Ti<sub>2</sub>VO<sub>4</sub>(010) in C2/c, on: cation by r²SCAN+U → cation-site CO adsorption energy -1.72 eV
MgV<sub>2</sub>O<sub>5</sub>(010) in Cmcm, on: cation by r²SCAN+U → cation-site CO adsorption energy -0.65 eV, cation-site H<sub>2</sub>O adsorption energy -1.70 eV, cation-site adsorption energy of CO relative to that of H<sub>2</sub>O 1.04 eV
Ba2MnGe2O7 in P-421m, (101) surface by DFT (r2SCAN) → cation-site CO adsorption energy -0.54 eV
Sr<sub>2</sub>CrMoO<sub>6</sub>(010) in C2/m by r²SCAN+U → cation-site CO adsorption energy -1.16 eV
Gd<sub>3</sub>FeO<sub>6</sub>(110) in Cmc2<sub>1</sub>, on: cation by r²SCAN+U → cation-site CO adsorption energy -0.37 eV
HfV<sub>2</sub>O<sub>6</sub>(110) in Pbcn, on: cation by r²SCAN+U → cation-site CO adsorption energy -0.71 eV, cation-site H<sub>2</sub>O adsorption energy -1.31 eV, cation-site adsorption energy of CO relative to that of H<sub>2</sub>O 0.60 eV
Zr15VO32 in P1, (1-22) surface by r²SCAN+U → cation-site CO adsorption energy -0.46 eV
neodymium ferrite(100) in Pnma by r²SCAN+U → cation-site CO adsorption energy -0.41 eV
LaFeTeO<sub>6</sub>(0001) in P-31c, on: cation by r²SCAN+U → cation-site CO adsorption energy -0.41 eV
Ag2NiMnO4 in P2/c, (12-1) surface, on: cation by r²SCAN+U → cation-site CO adsorption energy -0.47 eV, cation-site H<sub>2</sub>O adsorption energy -0.83 eV, cation-site adsorption energy of CO relative to that of H<sub>2</sub>O 0.36 eV
PdCrTiO6 in P42nm, (110) surface by r²SCAN+U → cation-site CO adsorption energy -0.52 eV
FeAlTiO5 in Cmc21, (110) surface by r²SCAN+U → cation-site CO adsorption energy -0.51 eV
ZrTi<sub>2</sub>O<sub>6</sub>(010) in P1 by DFT (r2SCAN) → cation-site CO adsorption energy -0.54 eV
GeVO<sub>4</sub>(100) in I4<sub>1</sub>md by r²SCAN+U → cation-site CO adsorption energy -0.57 eV
NaMgFe(SO<sub>4</sub>)<sub>3</sub>(11-26) in R3c by r²SCAN+U → cation-site CO adsorption energy -0.62 eV
Mn<sub>2</sub>O(BO<sub>3</sub>) in P2<sub>1</sub>/c, (011) facet, on: cation by r²SCAN+U → cation-site CO adsorption energy -0.39 eV